DFT results

Al on Si's site next to a vacancy of N in Si2N2O (Cmc21) (charge -1, spin 1/2, about C1 symmetry, nucleus: Si with 1 O at 1.65 Å and 2 N at 1.74 to 1.77 Å, 2.99 Å from the atom with the most spin) was studied in DD-PBE0 on HSE06 geometries, where its spin-up minus spin-down electron count in the atom's Voronoi cell equals 0.289 electrons. A pair made of C replacing Si and a Cu interstitial defect in quartz (SiO2) (P3_221) (charge +2, spin 1/2, about C1 symmetry, nucleus: Si with 4 O at 1.59 to 1.68 Å and 1 Cu at 2.61 Å, 2.61 Å from the atom with the most spin) was studied in DD-PBE0 on HSE06 geometries, where its spin-up minus spin-down electron count in the atom's Voronoi cell equals 0.000 electrons. F replacing C in 3C-SiC (F-43m) (3C polytype, charge +2, spin 1/2, about C3v symmetry, nucleus: Si with 3 C at 1.81 to 1.82 Å, with the most spin, mean of 3 alike) was studied in DD-PBE0 on HSE06 geometries (remark: probably depends on the cell's size), where its spin-up minus spin-down electron count in the atom's Voronoi cell equals 0.089 electrons. Within HSE, Mg on Si's site next to O on N's site in beta-Si3N4 (P63/m) (charge 0, spin 1/2, on the N site with 3 Si at a mean 1.74 Å, about C1 symmetry, nucleus: Si with 4 N at 1.72 to 1.74 Å, 1.74 Å from the atom with the most spin, the lower in isotropic coupling's size of 2 such) is found to have a spin-up minus spin-down electron count in the atom's Voronoi cell of 0.005 electrons, a site-projected net spin of s character (PAW sphere) of -0.003 electrons, a spin-up minus spin-down p occupation in the atom's PAW sphere of -0.007 electrons and an integrated d spin density inside the atomic PAW sphere of 0.008 electrons. Within DD-PBE0 on HSE06 geometries, a vacancy of Hf in monoclinic HfO2 (P21/c) (charge -3, spin 1/2, about C1 symmetry, nucleus: Hf with 7 O at 2.06 to 2.22 Å, 3.17 Å from the atom with the most spin) (remark: this charge is never the stable one) is found to have a spin-up minus spin-down electron count in the atom's Voronoi cell of -0.003 electrons. A pair made of the La vacancy and the O vacancy in A-type La2O3 (charge -2, spin 1/2, on the O site with 4 La at a mean 2.39 Å, about Cs symmetry, nucleus: La with 6 O at 2.31 to 2.83 Å, with the most spin) was studied in r2SCAN on HSE06 geometries, where its spin-up minus spin-down electron count in the atom's Voronoi cell equals 0.218 electrons. Within PBEsol on HSE06 geometries, Rh replacing Ga in InGaZnO4 (P2/m) (Ga and Zn ordered in rows, charge +1, spin 1/2, about Cs symmetry, nucleus: Rh with 5 O at 1.86 to 2.05 Å, part of the defect and with the most spin) is found to have a spin-up minus spin-down electron count in the atom's Voronoi cell of 0.574 electrons. Within DD-PBE0 on HSE06 geometries, a pair made of C at a substitutional site and Pt at a substitutional site in Si (charge -1, spin 1/2, about Cs symmetry, nucleus: Si with 4 Si at 2.35 to 2.37 Å, 5.96 Å from the atom with the most spin, mean of 2 alike) is found to have a spin-up minus spin-down electron count in the atom's Voronoi cell of 0.019 electrons.